Simulation summary

- CH3CH2O adsorbed on Ru(0001) precovered with 2.9 tmm per nm², 1.02 nm² cell, tmm: trimethylenemethane: rev-vdW-DF2 nearest surface Ru distance from adsorbate O 2.15 Å, longest C–H bond in the adsorbed species 1.11 Å, C–C bond length in the adsorbate 1.52 Å, C-O bond length of the adsorbed species 1.43 Å